First-principles data

With SCAN, we obtain for Sn3SiGe3C (P3m1) (remark: doubtful: it includes the strain energy of another functional's geometry) an energy of mixing from Sn3SiGe4 and Sn3SiC4 in the P3m1 structure of 256.7 meV/atom.
With DFT-LDA, we obtain for trigonal Sn3SiGeC3 (P3m1) (remark: doubtful: it includes the strain energy of another functional's geometry) an energy of mixing from Sn3SiGe4 and Sn3SiC4 in the P3m1 structure of -166.4 meV/atom.